Simulation summary

The point defect Feᵢ in monoclinic HfO₂ (P2₁/c) (charge -1, spin 1/2, about C1 symmetry, nucleus: O with 3 Hf at 2.05 to 2.15 Å, 2.77 Å from the atom with the most spin) was studied in DD-PBE0 on HSE06 geometries, where its Fermi contact hyperfine coupling a_iso of ¹⁷O equals -15.7 MHz, its electron–nuclear dipolar coupling constant T for ¹⁷O (A∥ = A_iso + 2T) equals -3.48 MHz, its e²qQ/h for ¹⁷O equals 1.05 MHz and its net spin within the atom's Voronoi cell equals 0.021 electrons. The Ga_Si-C_O complex in quartz (SiO₂) (P3₂21) (charge -1, spin 1, about C1 symmetry, nucleus: O with 2 Si at 1.61 to 1.62 Å, 3.1 Å from the atom with the most spin) was studied in DD-PBE0 on HSE06 geometries, where its Fermi contact hyperfine coupling a_iso of ¹⁷O equals -2.97 MHz, its electron–nuclear dipolar coupling constant T for ¹⁷O (A∥ = A_iso + 2T) equals -1.36 MHz, its e²qQ/h for ¹⁷O equals -5.65 MHz and its net spin within the atom's Voronoi cell equals 0.020 electrons. Within DD-PBE0 on HSE06 geometries, the V_Zr-V_O complex in ZrHfO₄ (Pc) (polar orthorhombic phase, Hf and Zr in alternate (001) planes, charge -3, spin 1/2, on the O site with 1 Hf and 2 Zr at a mean 2.11 Å, about C1 symmetry, nucleus: O with 1 Zr at 1.92 Å and 1 Hf at 2.00 Å, 4.85 Å from the atom with the most spin) is found to have a Fermi contact hyperfine coupling a_iso of ¹⁷O of -9.32 MHz, an electron–nuclear dipolar coupling constant T for ¹⁷O (A∥ = A_iso + 2T) of -1.35 MHz, an e²qQ/h for ¹⁷O of -0.89 MHz and a net spin within the atom's Voronoi cell of 0.035 electrons. Within PBEsol on HSE06 geometries, the point defect V_Al in α-Al₂O₃ (charge 0, spin 3/2, about C3 symmetry, nucleus: O with 3 Al at 1.87 to 1.94 Å, with the most spin, mean of 3 alike) (remark: the ground state is unsure) is found to have a Fermi contact hyperfine coupling a_iso of ¹⁷O of -8.78 MHz, an electron–nuclear dipolar coupling constant T for ¹⁷O (A∥ = A_iso + 2T) of -30.3 MHz, an e²qQ/h for ¹⁷O of -8.73 MHz and a net spin within the atom's Voronoi cell of 0.592 electrons. The point defect Oᵢ in monoclinic ZrO₂ (P2₁/c) (charge +1, spin 1/2, about C1 symmetry, nucleus: O with 1 O at 1.36 Å and 3 Zr at 2.19 to 2.79 Å, part of the defect and with the most spin) was studied in r2SCAN on HSE06 geometries (remark: this charge is never the stable one; in a test radical the isotropic part was over 25% off the all-electron value), where its Fermi contact hyperfine coupling a_iso of ¹⁷O equals -68.0 MHz and its electron–nuclear dipolar coupling constant T for ¹⁷O (A∥ = A_iso + 2T) equals -93.7 MHz. The point defect Gaᵢ in ZnGaInO₄ (P2/m) (Ga and Zn ordered in rows, charge +2, spin 1/2, about Cs symmetry, nucleus: O with 1 Ga at 2.00 Å and 3 In at 2.12 to 2.21 Å, 2.12 Å from the atom with the most spin) was studied in PBEsol on HSE06 geometries (remark: this charge is never the stable one), where its Fermi contact hyperfine coupling a_iso of ¹⁷O equals -54.2 MHz, its electron–nuclear dipolar coupling constant T for ¹⁷O (A∥ = A_iso + 2T) equals -7.54 MHz, its e²qQ/h for ¹⁷O equals -1.54 MHz and its net spin within the atom's Voronoi cell equals 0.055 electrons. The V_In-Mg_In complex in bixbyite In₂O₃ (Ia3̄) (charge -1, spin 1/2, on the In site with 6 O at a mean 2.18 Å and the In site with 6 O at a mean 2.19 Å, about C1 symmetry, nucleus: O with 1 Mg at 2.15 Å and 3 In at 2.17 to 2.20 Å, 2.78 Å from the atom with the most spin) was studied in DD-PBE0 on HSE06 geometries, where its Fermi contact hyperfine coupling a_iso of ¹⁷O equals -4.93 MHz, its electron–nuclear dipolar coupling constant T for ¹⁷O (A∥ = A_iso + 2T) equals -3.08 MHz, its e²qQ/h for ¹⁷O equals 1.86 MHz and its net spin within the atom's Voronoi cell equals 0.016 electrons. Within r2SCAN on HSE06 geometries, the point defect Nᵢ in wurtzite ZnO (P6₃mc) (charge +1, spin 1, about Cs symmetry, nucleus: O with 4 Zn at 1.92 to 1.98 Å, 2.95 Å from the atom with the most spin, mean of 2 alike) (remark: in a test radical the isotropic part was over 25% off the all-electron value) is found to have a Fermi contact hyperfine coupling a_iso of ¹⁷O of -5.87 MHz and an electron–nuclear dipolar coupling constant T for ¹⁷O (A∥ = A_iso + 2T) of -2.50 MHz.